DFT results

DFT-r2SCAN run on amorphous Ga-Zn-O with Ga:Zn = 1:2, O atom (neighbours Zn at 1.92 Å (which has 3 O), Zn at 1.93 Å (4 O), Zn at 1.96 Å (4 O), Zn at 2.05 Å (5 O); 3.56 Å from the defect) at an O vacancy (charge +1; the missing O was bonded to 1 Ga and 3 Zn; nearest metals Zn at 2.0 Å, Zn at 2.1 Å, Zn at 2.3 Å, Zn at 3.0 Å and Ga at 3.0 Å) (remark: not checked against measurements; a learned potential made the glass; this form is never the stable one in HSE06) finished: ¹⁷O isotropic hyperfine coupling constant = -35.1 MHz, smallest-magnitude principal value of the ¹⁷O hyperfine tensor = -26.2 MHz, intermediate-magnitude principal value of the ¹⁷O hyperfine tensor = -26.3 MHz, largest-magnitude principal value of the ¹⁷O hyperfine tensor = -52.8 MHz
detailed balance with unit sticking on optB88-vdW//rev-vdW-DF2 run on O3 on Ir(111) (remark: the same calculation in rev-vdW-DF2 missed its lab check on binding energies; some starts fell apart, so it may be short-lived) finished: log10 of the desorption rate constant in s⁻¹ at 200 °C = -12.0, log10 of the desorption rate constant in s⁻¹ at 300 °C = -7.1, log10 of the desorption rate constant in s⁻¹ at 400 °C = -3.6
ωB97M-V//ωB97X-D3(BJ) run on gas-phase dissociation SnMeBr2⁻ → SnBr2⁻ + CH3 (remark: not checked against measurements) finished: 0 K dissociation energy = 2.48 eV
DFT-r2SCAN run on a-InGaZnO4 cooled at a rate of 270 × 10¹² K/s, Ga atom (bonded to 5 O; 3.51 Å from the defect) at an O vacancy holding one H (charge -1; as H on metal; the missing O was bonded to 1 In and 3 Zn; nearest metals In at 1.6 Å, In at 1.8 Å, Zn at 2.0 Å, Zn at 3.6 Å and In at 3.9 Å) (remark: such values missed their lab check; a learned potential made the glass; metals trap two of the electrons, and in HSE06 such forms are almost never as stable as charge +1; includes a lasting rearrangement of the glass) finished: C_Q(⁷¹Ga) = -17.2 MHz, asymmetry parameter η of the electric field gradient tensor = 0.72